DFT results

According to DFT (PBEsol), the band of the rock of CH3 bonded to N (mixed with the antisymmetric deformation of CH3 bonded to N; the highest in wavenumber of 3 such; 4 modes per cell) at the reacting site after the step Hf(NMe2)4 → Hf(NMe2)3* + NMe2* on bare GaN(10-10) (1.0 nm² cell) (remark: not checked against measurements; the product may have lower forms) has an infrared intensity (per cell, field normal to the surface) of 28 km/mol.